DyNi9In2 (P4/mbm): calculated and measured properties

### Lattice constant c
| source | value | notes |
|---|---|---|
| GGA-PBE | 4.831 Å | calculated |
| experiment | 4.815 Å | YNi9In2 type |

### Lattice constant a
| source | value | notes |
|---|---|---|
| GGA-PBE | 8.218 Å | calculated |
| experiment | 8.2 Å | YNi9In2 type |